Simulation summary

crystal & space group & system & functional & remark & result \\
\hline
ordered Hf0.5Zr0.5O2 & Pc & W_Hf-Al_Zr, polar orthorhombic phase, alternating Hf/Zr (001) layers, charge state +1 & r2SCAN & such values missed their lab check & initial-state O 1s binding-energy shift from the perfect crystal (one atom 2.8 Å from the defect's centre) 0.26 eV; initial-state O 1s binding-energy shift from the perfect crystal (one atom 3.2 Å from the defect's centre) 0.24 eV; initial-state O 1s binding-energy shift from the perfect crystal (one atom 3.3 Å from the defect's centre) -0.13 eV; initial-state O 1s binding-energy shift from the perfect crystal (one atom 3.7 Å from the defect's centre) -0.10 eV; initial-state O 1s binding-energy shift from the perfect crystal (one atom 3.8 Å from the defect's centre) 0.96 eV; initial-state O 1s binding-energy shift from the perfect crystal (one atom 3.9 Å from the defect's centre, the lower in value of 2 sorts there) -0.04 eV \\
clean NiAl(110) surface & - & ordered monolayer of the thiol C6H5F9S (R-SH → RS* + ½ H2, R = 1H,1H,2H,2H-perfluorohexyl), 3.46 × 10¹⁴ molecules/cm², 2 per cell & optB88-vdW on rev-vdW-DF2 geometries & this kind of calculation missed its lab check; such changes were mostly too negative; noisy by about 0.05 eV & change in work function on coating 0.10 eV \\